ZnSe (R3m)
functional: DFT-HSE06
C13: 35.32 GPa
C33: 118.0 GPa
C44: 24.58 GPa
Poisson's ratio (Voigt–Reuss–Hill average): 0.299
aggregate compressional wave velocity VP: 4.405 km/s
transverse wave speed cT in a polycrystalline solid: 2.358 km/s
observed: ZnSe (F-43m): Poisson's ratio = 0.28 (polycrystal, CVD), longitudinal speed of sound = 4.37 km/s, transverse speed of sound = 2.46 km/s

AuCuBi2O2S2 (P-4m2)
functional: rev-vdW-DF2
heat of formation: -0.70 eV atom⁻¹

tetragonal CHN (I4mm), at 2 GPa
functional: r²SCAN+D3(BJ)
computed lowest direct band-gap energy E_dir: 6.642 eV

Sc2Pd4ZnIn (C2/m), C2/m order
functional: DFT-PBEsol
heat of formation: -0.81 eV atom⁻¹

MgHgPb2As4 (I-4)
functional: GAM
lowest zone-center optical phonon frequency (negative if imaginary): 34.41 cm^-1

Al2NAs (R-3m)
functional: DFT-PBEsol
volume: 15.3 Å3/atom

C7H5Cl2NO2 (P-1)
functional: HSE06+D3(BJ)
computed lowest direct band-gap energy E_dir: 3.850 eV

Co4AuGa5 (P4/mmm)
functional: WC
total magnetic moment per atom: 0.08 Bohr magnetons per atom

Sr3MnN3 (P63/m), opposite spins on successive (0001) layers
functional: DFT-PBEsol
volume: 18.6 Å3/atom

MgZn3SeTe3 (P3m1)
functional: PET-MAD-S 1.6 (machine-learned potential)
polycrystalline shear modulus in the Voigt-Reuss-Hill approximation: 20.61 GPa
E_Hill: 53.63 GPa
C11: 74.38 GPa
C12: 30.97 GPa
C13: 25.86 GPa
C33: 91.18 GPa

weberite-type La3NbO7 (Pnma)
functional: evGW0@r²SCAN
computed energy gap: 5.09 eV
observed: La3NbO7 (phase not stated): band gap = 3.9 eV (powder)

Nb2SSeTe2 (P3m1), P3m1 configuration, 31% heteroatomic pairs
functional: r²SCAN+D3(BJ)
electronic density of states near the Fermi level (within about 0.4 eV): 0.726 states/eV per atom
relative energy vs. the P3m1 ordering with 8% heteroatomic pairs: 0.415 meV atom⁻¹